With DFT (r2SCAN), we obtain for Mo2AsS2 (P21/m) an elastic shear modulus of 61 GPa and a Young's modulus of 153 GPa.

Calculations on Sc<sub>2</sub>Mg<sub>2</sub>Ni (I4/mmm) with DFT (r2SCAN) yield a density ρ of 3.27 g/cm3, a formation energy with respect to competing phases of -2 meV/atom, a cohesive energy of 3.44 eV atom⁻¹ and an electronic density of states at the Fermi level N(E<sub>F</sub>) of 0.45 per eV per atom.

Calculations on CuCrO<sub>2</sub> (R-3m) with spin-polarised G0W0 from HSE06 (with PBEsol+U's spin-orbit coupling added) yield an exchange splitting of the conduction band minimum from G0W0 on top of HSE06 including spin-orbit coupling of 0.00 eV, a QP band gap E<sub>g</sub> (G0W0/HSE06, with SOC) of 3.31 eV and a HSE06+G0W0+SOC energy of the lowest empty d level relative to the conduction band minimum of 0.00 eV.

Calculations on K<sub>2</sub>Ca<sub>3</sub>Si<sub>3</sub>O<sub>10</sub> (P-1) with G0W0 with the Bethe-Salpeter equation (from r2SCAN) yield a lowest G₀W₀-BSE excitation energy at Q = 0 of 6.61 eV and a calculated exciton binding energy included in the optical gap of 0.69 eV.